DFT results

- alpha-aluminum oxide [R3̄c], Pb(Al), charge 0, spin 1/2, about C3 symmetry, nucleus: O with 4 Al at 1.81 to 2.01 Å, 4.21 Å from the atom with the most spin, mean of 3 alike: r2SCAN on HSE06 geometries N↑ − N↓ in the atom's Voronoi cell 0.009 electrons
- ordered Hf₀.₅Zr₀.₅O₂ [Pc], (Va(O) + La(Hf)) complex, polar orthorhombic phase, Hf and Zr in alternate (001) planes, charge 0, spin 1/2, on the O site with 2 Hf and 1 Zr at a mean 2.11 Å, about C1 symmetry, nucleus: La with 7 O at 2.30 to 2.82 Å, part of the defect, 3.7 Å from the atom with the most spin: HSE06 N↑ − N↓ in the atom's Voronoi cell 0.193 electrons, local s-channel spin population (PAW-sphere projection) 0.007 electrons, net p-electron spin within the atom's projector augmented-wave sphere 0.018 electrons, d-orbital spin population in the atom's PAW sphere 0.040 electrons, f-projected spin magnetization within the atom's PAW sphere 0.008 electrons
- monoclinic ZrO2 [P21/c], Ga on Zr's site next to Nb on Zr's site, charge -1, spin 1/2, about C1 symmetry, nucleus: Ga with 5 O at 1.93 to 2.09 Å, part of the defect, 3.15 Å from the atom with the most spin: DD-PBE0 on HSE06 geometries N↑ − N↓ in the atom's Voronoi cell 0.006 electrons
- zinc-blende GaAs [F-43m], Ga on As's site next to Si on As's site, charge 0, spin 1/2, about C1 symmetry, nucleus: Si with 4 Ga at 2.36 to 2.45 Å, part of the defect, 4.09 Å from the atom with the most spin: r2SCAN on HSE06 geometries (remark: sensitive to the k-mesh) N↑ − N↓ in the atom's Voronoi cell 0.008 electrons
- 4H-silicon carbide, complex of interstitial fluorine and vanadium incorporated on the silicon sublattice, 4H polytype, charge +1, spin 1/2, on the quasi-cubic site of Si, about C1 symmetry, nucleus: Si with 4 C at 1.87 to 1.89 Å, 3.22 Å from the atom with the most spin: PBEsol on HSE06 geometries N↑ − N↓ in the atom's Voronoi cell 0.003 electrons
- monoclinic HfO2 [P21/c], Lu on Hf's site next to W on Hf's site, charge 0, spin 1/2, about C1 symmetry, nucleus: W with 7 O at 1.92 to 2.22 Å, part of the defect and with the most spin: HSE06 N↑ − N↓ in the atom's Voronoi cell 0.760 electrons, local s-channel spin population (PAW-sphere projection) 0.041 electrons, net p-electron spin within the atom's projector augmented-wave sphere 0.003 electrons, d-orbital spin population in the atom's PAW sphere 0.738 electrons, f-projected spin magnetization within the atom's PAW sphere 0.001 electrons
- diamond cubic silicon [Fd3̄m], (Crᵢ + In(Si)) complex, charge +1, spin 2, about Cs symmetry, nucleus: Si with 4 Si at 2.33 to 2.36 Å, 4.89 Å from the atom with the most spin: r2SCAN on HSE06 geometries N↑ − N↓ in the atom's Voronoi cell 0.021 electrons
- HfSiO4 [I41/amd], N on O's site next to P on Si's site, charge +1, spin 1/2, about Cs symmetry, nucleus: Si with 4 O at 1.62 to 1.63 Å, 4.05 Å from the atom with the most spin: HSE06 N↑ − N↓ in the atom's Voronoi cell 0.000 electrons
- hexagonal lanthana, (Ge(La) + F(O)) complex, charge -1, spin 1/2, on the O site with 4 La at a mean 2.39 Å, about C1 symmetry, nucleus: La with 7 O at 2.35 to 2.81 Å, 3.9 Å from the atom with the most spin: HSE06 (remark: this charge is never the stable one) N↑ − N↓ in the atom's Voronoi cell 0.005 electrons, net p-electron spin within the atom's projector augmented-wave sphere 0.001 electrons, d-orbital spin population in the atom's PAW sphere 0.003 electrons, f-projected spin magnetization within the atom's PAW sphere 0.001 electrons
- germanium-I, Cu(Ge), at the measured lattice, charge 0, spin 1/2, about Cs symmetry, nucleus: Ge with 4 Ge at 2.45 to 2.47 Å, 6.12 Å from the atom with the most spin, mean of 4 alike: PBEsol on HSE06 geometries (remark: probably depends on the cell's size; sensitive to the k-mesh) N↑ − N↓ in the atom's Voronoi cell 0.013 electrons
- C [Fd-3m], Ag on C's site, charge -1, spin 1, about C3v symmetry, nucleus: C with 3 C at 1.47 to 1.50 Å and 1 Ag at 1.90 Å, 1.9 Å from the atom with the most spin, mean of 3 alike: r2SCAN on HSE06 geometries N↑ − N↓ in the atom's Voronoi cell 0.353 electrons
- β-silicon nitride [P6₃/m], Ir(Si), charge -2, spin 1/2, about C1 symmetry, nucleus: Si with 4 N at 1.64 to 1.76 Å, 3.12 Å from the atom with the most spin: HSE06 (remark: the ground state is unsure) N↑ − N↓ in the atom's Voronoi cell 0.010 electrons, local s-channel spin population (PAW-sphere projection) -0.001 electrons, net p-electron spin within the atom's projector augmented-wave sphere 0.002 electrons, d-orbital spin population in the atom's PAW sphere 0.005 electrons